{"formula": "NaGd2Os5Si5", "sg": "P4/nmm", "xc": "r2SCAN", "density [g/cc]": 10.46, "E_hull (compound itself excluded from the hull) [meV/atom]": 15, "cohesive energy (E_coh) [eV/atom]": 6.25, "total density of states (TDOS) at EF [per eV per atom]": 0.39}
{"formula": "PbTi2O6", "sg": "C2/m", "xc": "r²SCAN+U", "remark": "the crystal is unstable", "energy required to liberate one O2 molecule [eV per molecule]": -0.02}